When Zr on Si's site in β-Si3N4 in P63/m (neutral, averaged over directions) is calculated with r2SCAN + T-matrix and Boltzmann transport (remark: this method missed its lab check; may not be converged in the phonon mesh; this method makes the pure crystal's conductivity far too high; a defect's relative effect may be much too large), the defect concentration n_d that lowers κ_L by 10% at 300 K is 2.2e+18 per cm³ and the defect concentration n_d that lowers κ_L by 50% at 300 K is 3.5e+19 per cm³.
When a nearest-neighbor Mg_{Si}–N_{O} pair in low quartz (SiO2) (charge +2, spin 1/2, about C1 symmetry, nucleus: N with 2 O at 1.31 to 1.47 Å, part of the defect and with the most spin) is calculated with PBEsol on HSE06 geometries, the isotropic part of the nitrogen-14 hyperfine tensor is 22.5 MHz, the ¹⁴N dipolar HFCC A_dip (A∥ = A_iso + 2A_dip) is 42.8 MHz, the e²Qq/h (¹⁴N) is 5.33 MHz and the Voronoi atomic spin population ρ is 0.722 electrons.
We ran HSE06 on Ta5Ge3B in P6_3/mcm, No. 193 (geometry optimized at the r²SCAN level) and found that its resistivity–mean free path product for transport along a, constant-λ approximation is 19.4 ×10⁻¹⁶ Ω m², its resistivity–mean free path product for transport along c, constant-λ approximation is 12.7 ×10⁻¹⁶ Ω m² and its ρ·λ (constant-MFP model, with ρ taken as 3/Tr σ) is 16.5 ×10⁻¹⁶ Ω m².
We ran LDA on sphalerite-type AlN with Zr occupying 18.8% of the cation sublattice and compensating vacancies occupying 6.25% of it (zero pressure, one Al36Zr9N48 SQS) (remark: not checked against measurements) and found that its unit-cell dimension a is 4.442 Å.